CdPb2Te3 (P-3m1) by HSE06 → calculated E_gap 0.55 eV
Zn5Pb (R32) by PBEsol → calculated E_gap 0.00 eV